{"formula": "pristine Ru(0001)", "case": "reaction RuO4 → RuO3* + O* at a full inhibitor layer of pyridine (bound by pyridine → pyridine*; 2.5 per nm²), less one molecule per cell,, simulation cell cross-section 1.57 nm²", "xc": "rev-vdW-DF2//r2SCAN+rVV10", "remark": "not checked against measurements; its electronic state is in doubt", "reaction energy (from the separated reactants to the adsorbed products) [eV]": -4.96}
{"formula": "the reaction SiH2* → SiH* + H* on Mo(110)", "xc": "rev-vdW-DF2", "remark": "not checked against measurements", "reaction energy (each species adsorbed separately) [eV]": -0.39}